{"formula": "LiZn2VMoO8", "sg": "R3", "xc": "r²SCAN", "bulk modulus [GPa]": 32}
{"formula": "Na2Pd6Si", "sg": "Fm-3m, no. 225", "xc": "r²SCAN", "density [g/cm³]": 7.87, "cohesive energy [eV/atom]": 3.82, "states at Fermi level [per eV per atom]": 0.309}
{"formula": "Bi23MoAs8Te24", "sg": "Cm, no. 8", "xc": "r2SCAN+rVV10", "shear modulus [GPa]": 16, "Young's modulus [GPa]": 40}
{"formula": "Cd4ZnTe5", "sg": "R3m, no. 160", "xc": "HSE06+D3", "calculated band gap [eV]": 1.7, "expt.": "Cd0.8Zn0.2Te (alloy, F-43m): optical gap = 1.57 eV (300 K, transmission cut-on energy, optical transmission)"}
{"formula": "Sr2Sn", "sg": "Pnma", "xc": "HSE06", "calculated band gap [eV]": 0.5}
{"formula": "NaSr4SnSe4", "sg": "P-4, no. 81", "xc": "r²SCAN", "volume [Å³ per atom]": 31}
{"formula": "(001) MgRuRhIrGeSi surface", "sg": "Pnma, no. 62", "xc": "r²SCAN", "surface energy [J/m²]": 0.9}
{"formula": "Ta6Ga2Ge9As", "sg": "C2, no. 5", "xc": "r²SCAN", "formation energy [eV per atom]": -0.2}
{"formula": "Bi3SbS6", "sg": "P21/m, no. 11", "xc": "r2SCAN+rVV10", "shear modulus [GPa]": 12, "Young's modulus [GPa]": 31}
{"formula": "Ba4Nb6O19", "sg": "I23, no. 197", "xc": "r²SCAN", "formation energy [eV per atom]": -3.1}
{"formula": "Ba6Mg19Al4", "sg": "I4/mmm, no. 139", "case": "interstitial H atom", "xc": "r²SCAN", "binding energy of one added H atom [eV]": 0.94, "volume that one added H atom takes up [Å³]": -9.9, "change of the cell's net moment with one H atom added [μB]": -0.88}
{"formula": "Sc7O6N2", "sg": "Fm-3m, no. 225", "xc": "r²SCAN", "formation energy [eV per atom]": -3.2}
{"formula": "MgCd2BeTe4", "sg": "I-4, no. 82", "xc": "PBEsol", "magnetic moment [μB per atom]": 0.0}
{"formula": "fayalite (Fe2SiO4)", "xc": "HSE06", "calculated band gap [eV]": 3.1}
{"formula": "(100) Ti2CO surface", "sg": "I41/amd, no. 141", "xc": "RPBE", "adsorption energy of N by RPBE [eV]": -0.15}
{"formula": "(130) SrSc3O5 surface", "sg": "Cmcm, no. 63", "xc": "r²SCAN", "work function [eV]": 2.3}
{"formula": "Na2GaAlO4", "sg": "Pc, no. 7", "xc": "r2SCAN+rVV10", "hole self-trapping energy [eV]": 0.72, "depth of the self-trapped hole's level [eV]": 1.88}
{"formula": "Ti13P2S27", "sg": "P1, no. 1", "xc": "HSE06+D3", "volume [Å³ per atom]": 18}
{"formula": "Mn4Po3Se", "sg": "I-42m, no. 121", "xc": "HSE06", "calculated least direct gap [eV]": 2.16, "calculated band gap with spin-orbit coupling [eV]": 1.79}
{"formula": "Mo5N8", "sg": "P2/m, no. 10", "xc": "r²SCAN", "shear modulus [GPa]": 188, "Young's modulus [GPa]": 465}
{"formula": "Pb31TeSe32", "sg": "C2/m, no. 12", "xc": "HSEsol", "density [g/cm³]": 8.26, "energy above competing phases [meV/atom]": 18}
{"formula": "AlF3", "sg": "Fd-3m, no. 227", "xc": "an optimally tuned hybrid", "calculated band gap [eV]": 14.7, "expt.": "AlF3 (R-3c): band gap = 11.0 eV (approximate value)"}
{"formula": "NaLaO(SO4)", "sg": "P21/c, no. 14", "xc": "r²SCAN", "bulk modulus [GPa]": 74}
{"formula": "Ba2PtAu2", "sg": "C2/m", "case": "(100) surface", "xc": "r²SCAN", "surface energy [J/m²]": 0.2}